At the r2SCAN+rVV10 level, a C atom (in C4F5; bonded to C and F, and to O of the surface) of reacted hexafluorobutadiene (split into C4F5 (on Mg and O) and F (on Mg)) on bare MgO(100) (coverage 0.71 per nm²) (remark: other products may be lower) shows a d(C–C) of 1.37 Å, a carbon–fluorine bond length of 1.37 Å, a C–O bond length to the surface of 1.23 Å and a height above the topmost non-hydrogen atom of the adsorbate-free surface of 2.7 Å.
According to r2SCAN+rVV10, a surface C atom (bonded to 3 C, and to Mo of the adsorbate; 0.1 Å above the adsorbate-free surface's top heavy atom) beside the adsorbed product of the step C-H* + MoO2Cl2 → C-MoO2Cl* + HCl on diamond (111) capped by a monolayer of H, one on each top C (surface concentration Γ = 1.14 nm⁻²) (remark: the product may have lower forms) has a d(C–C) of 1.54 Å and a carbon–molybdenum bond distance to the adsorbate of 2.25 Å.